{"formula": "hexagonal Mo1 Pt1", "sg": "P-6m2", "xc": "PW91", "density of states within about 0.2 eV of the Fermi energy [states/eV per atom]": 0.755, "mean Fermi velocity ⟨vF⟩ [10⁵ m/s]": 5.716}
{"formula": "Ba2NbSnO6", "sg": "P4/mmm", "case": "at 5 GPa", "xc": "DFT-PBE", "remark": "doubtful", "density of states within about 0.2 eV of the Fermi energy [states/eV per atom]": 0.241}
{"formula": "rhombohedral Al1 Cl1 Li1 P1", "sg": "R3m", "case": "fixed LiAlPBr cell", "xc": "DFT-PBEsol", "density of states within about 0.2 eV of the Fermi energy [states/eV per atom]": 0.477, "mean Fermi velocity ⟨vF⟩ [10⁵ m/s]": 2.084}
{"formula": "orthorhombic Hf1 Si4 V1 W2", "sg": "Pmm2", "case": "fixed HfTiW2Si4 cell", "xc": "DFT-PBEsol", "density of states within about 0.2 eV of the Fermi energy [states/eV per atom]": 0.559}